Computed values

Na12LiIn6 in R-3, #148 by r2SCAN+rVV10, for the best-conducting or the mean polarisation -> energy of the lowest-lying plasmon mode for the most conducting or the mean polarization 9.34 eV
CsAu2In2 in C2/m by r²SCAN -> cell volume per atom 30.0 Å³/atom
SeO2 (selenium dioxide) in P42/mbc, #135 by r2SCAN+rVV10 -> shear modulus of elasticity 15 GPa, tensile modulus 38 GPa
ordered Mg0.5Cd0.5Se in P-4m2, #115 by r2SCAN+rVV10 -> lowest Γ-point optical vibrational wavenumber 59 cm-1, maximum phonon frequency ω_max at Γ (with NAC) 322 cm-1
HfPtGe in Pnma by r²SCAN -> bulk modulus K 190 GPa
Fe3GaGe2 in P6/mmm, #191 by r2SCAN, from the Fermi surface -> average plasma frequency 2.55 eV
AgCuZnSiTe4 in I-4, temperature: 300 by Boltzmann equation in r2SCAN+rVV10 -> average lattice thermal conductivity at 300 K (r2SCAN+rVV10) 3.3 W m-1 K-1, lattice thermal conductivity along the least conductive direction at 300 K (BTE, r2SCAN) 3.09 W m-1 K-1, lattice thermal conductivity anisotropy ratio κ_max/κ_min at 300 K (BTE, r2SCAN) 1.10, average relative linewidth ⟨Γ/ω⟩ at 300 K from the r2SCAN phonon Boltzmann equation 1.80 %, relative coherence contribution to the lattice thermal conductivity at 300 K (BTE, r2SCAN) 3.00 %
CuNi2Mn3(PO4)6 in R3, #146 by r²SCAN -> formation energy per atom -2.01 eV per atom
K2GeSi6O15 in Cc, #9 by r²SCAN -> calculated direct band gap 5.49 eV
Hf2ZnN in P63/mmc, #194 by r2SCAN, harmonic -> lowest zone-center optical phonon frequency from r2SCAN (imaginary modes shown as negative) 48 cm-1, r2SCAN wavenumber of the highest optical mode at Γ excluding the non-analytical term 542 cm-1, lowest wavenumber of the cell-doubling phonons calculated with r2SCAN (negative if imaginary) 31 cm-1, r²SCAN minimum phonon frequency (negative if imaginary, otherwise set to 0) 0 cm-1, highest phonon frequency calculated with r2SCAN 557 cm-1, first moment of the normalized r2SCAN phonon density of states 226 cm-1
K2Sb4S7 in C2/c, #15 by r2SCAN+rVV10 -> bulk modulus K 23 GPa
Dy3P2Se in P-3m1, #164 by r²SCAN -> formation energy per atom -2.02 eV per atom
BaCdSbP in I4/mmm, #139 by r2SCAN+rVV10 -> net magnetic moment μ 0.00 μB per atom
BiCuPdSe3 in P212121 by r2SCAN, from the elastic constants -> longitudinal sound velocity v_l (polycrystalline average) 3.10 km s⁻¹, polycrystalline shear wave velocity v_s 1.56 km s⁻¹, elastic Debye temperature 181 K
Al4SiO8 in P-1 by r2SCAN+rVV10 -> crystallographic density D_x 3.15 g cm⁻³, energy relative to competing phases 39 meV per atom, energy of cohesion 6.54 eV per atom; vs experiment: Al4SiO8 (2:1 mullite, Pbam): density 3.125 g/cm³ (298 K, X-ray diffraction)
Sc2Mo in I4/mmm, #139 by r²SCAN -> net magnetic moment μ 0.00 μB per atom
Pt7Sn in Fm-3m, #225 by r²SCAN -> net magnetic moment μ 0.00 μB per atom
Ba3Bi5 in Fdd2, (135) surface by r2SCAN+rVV10 -> E_surf 0.54 J m-2
Ti3GaO (130) surface in Cmcm, #63 by r²SCAN -> E_vac − E_F 3.96 eV
Sr4CaAl9 in R-3m, #166 by r²SCAN -> shear modulus of elasticity 32 GPa, tensile modulus 79 GPa
MgAl2SiN4 in I-42m by rev-vdW-DF2 -> crystallographic density D_x 3.17 g cm⁻³, energy relative to competing phases 37 meV per atom
Zn3AlRhO6 in R3m, #160 by r²SCAN -> formation energy per atom -1.84 eV per atom
MgGaAlTe4 in I-4, #82 by r²SCAN -> net magnetic moment μ 0.00 μB per atom
Dy2Hg3 (01-18) surface in R-3m, #166 by r²SCAN -> E_vac − E_F 3.74 eV
CrB-type vanadium monoboride (130) surface in Cmcm, #63 by r²SCAN -> E_vac − E_F 4.69 eV
Ti2Ni3Si in P63/mmc by r²SCAN -> formation energy per atom -0.64 eV per atom
Rb5CuO2S in P4/mmm by HSE06 -> calculated energy band gap 2.36 eV
Sr3Ni4In4 in I-43m, #217 by r²SCAN -> bulk modulus K 66 GPa
gamma''-iron mononitride (110) surface, no spin by PBEsol -> E_surf 1.67 J m-2
Sc2Pd3Ga in P-3m1, #164 by r²SCAN -> crystallographic density D_x 7.99 g cm⁻³, energy relative to competing phases 31 meV per atom, energy of cohesion 4.74 eV per atom, D(E_F) 0.53 per eV per atom
CaCd2As2 in P-3m1, #164 by HSE06 -> calculated direct band gap 0.97 eV
chalcopyrite BeSnAs2 in I-42d by r2SCAN+rVV10 -> phononic thermal conductivity κ_ph parallel to the crystallographic a axis at 300 K from the BTE at the r2SCAN level 26.28 W m-1 K-1, r2SCAN lattice thermal conductivity κ_L in the b direction at 300 K from the phonon Boltzmann equation 26.28 W m-1 K-1, κ_L along c at 300 K (r2SCAN-BTE) 22.99 W m-1 K-1, phonon mean-free-path at a normalised accumulated thermal conductivity of 0.5 at 300 K (Peierls–Boltzmann equation, r²SCAN) 239.1 nm, direction-averaged phonon thermal conductivity of the isotopically pure crystal at 300 K from the Boltzmann transport equation with r2SCAN 26.89 W m-1 K-1, 4ph scattering rate Γ_4ph normalised by the total rate for heat-carrying modes at 300 K (BTE with r2SCAN force constants) 7.8 %